First-principles data

HSE run on MgNiTh2N4 (Pmm2), shear strain of +3% between the [001] and [100] directions (remark: doubtful) finished: theoretical direct gap Eg,dir = 0.874 eV
PET-MAD-S 1.6 (machine-learned potential) run on Mo2RhPt (Pmmm) finished: lowest q = 0 optical phonon frequency ν_opt (minus sign if imaginary) = 117.8 cm^-1
r2SCAN+D3(BJ) run on ZrSn2S3Se3 (P3m1), uniaxial strain ∥ [11-20]: +0.75% finished: strain energy = 0.485 meV per atom, σ (uniaxial, tension positive) = 0.843 GPa
HSE run on K2SnHfTe3Se (Pm) finished: theoretical VBM–CBM gap = 0.70 eV
GGA-PBEsol run on In2BNP2 (Cm), uniaxial strain ∥ [001]: -1.5% (remark: without LO-TO splitting) finished: top zone-centre optical mode = 940 cm^-1
GGA-PBEsol run on ScIn3O6 (P-6m2) finished: static k value = 21.1
DFT-LDA run on TeAsI (P3m1) finished: enthalpy of formation = -0.33 eV atom⁻¹
GGA-PBEsol run on TiNiSi (P-62m) finished: density of electronic states g(E) within roughly 0.2 eV on either side of the Fermi level = 0.643 states/eV per atom, modulus of rigidity (Hill average) = 105.8 GPa, Hill-averaged Young's modulus = 267.3 GPa, c11 = 306.2 GPa, c12 = 121.4 GPa, c13 = 134.5 GPa
HSE run on Hg2Zn2SeTe3 (P-4m2) (remark: without LO-TO splitting) finished: top zone-centre optical mode = 188 cm^-1
rev-vdW-DF2 run on 2-MnP4, biaxial ε∥ = -2%, (010) plane finished: theoretical direct gap Eg,dir = 0.518 eV; vs measured: unstrained MnP4 (monoclinic 8-layer (8L), C2/c): band gap = 0.28 eV (single crystal, thermal gap, twice the resistivity activation energy, resistivity vs temperature)
TM run on InGaNBi (Pm) finished: density of electronic states g(E) within roughly 0.2 eV on either side of the Fermi level = 0.218 states/eV per atom
r²SCAN run on Ca2ZnPAs (Cmc2_1) finished: conduction-band effective mass = 0.34 mₑ
r²SCAN run on Mn3Rh (Pm-3m) (remark: doubtful: a missing or small moment may come from starting with too little spin, or none) finished: enthalpy of formation = 0.40 eV atom⁻¹
HISS run on In4SnPb3 (C222) finished: V/N = 28.3 Å3/atom
DFT-LDA run on SrCu4P2 (R-3m) finished: density of electronic states g(E) within roughly 0.2 eV on either side of the Fermi level = 0.244 states/eV per atom
GGA-PBEsol run on NbMnRuIr (F-43m), +0.5% biaxial strain in the (111) plane finished: magnetization M = 1.18 μB per atom
GGA-PBEsol run on PtNi5Sn2 (I4/mmm) (remark: doubtful) finished: phonon-induced electrical resistivity parallel to the basal plane at 300 K = 34.82 micro-ohm cm, ρph(300 K) along c = 32.48 micro-ohm cm, electron-phonon mass enhancement parameter λ = 0.084, 300 K electron mean free path = 11.55 nm
PET-OMAD-S (machine-learned potential) run on GaAs2 (Pa-3) finished: isotropic aggregate VP = 4.012 km s⁻¹, transverse acoustic velocity vT in polycrystalline form = 1.964 km s⁻¹, elastic Debye temperature θD = 241.7 K
PET-MAD-S 1.6 (machine-learned potential) run on Ba2LuPO6 (Fm-3m), biaxial ε∥ = -0.8%, (001) plane finished: V/N = 12.4 Å3/atom
DSH+SOC run on PbLaKSeTe2 (Cmcm) finished: theoretical direct gap Eg,dir = 1.589 eV
GGA-PBEsol run on SnGeSi2O8 (C2/m) finished: theoretical VBM–CBM gap = 2.53 eV
GGA-PBEsol run on Hf4NiGe (I422) finished: c44 = 57.40 GPa, unscreened plasma energy averaged over polarisation directions = 3.105 eV, intraband plasma energy for polarisation parallel to the basal plane = 2.757 eV, ωp ∥ c = 3.704 eV, ρ0λ averaged over transport directions = 13.38 10⁻¹⁶ Ω m², basal-plane ρλ = 14.69 10⁻¹⁶ Ω m²
HSE run on Cd4Cu (I4/mmm) finished: theoretical VBM–CBM gap = 0.00 eV
r²SCAN run on SiGe3 (R3m) finished: theoretical direct gap Eg,dir = 0.769 eV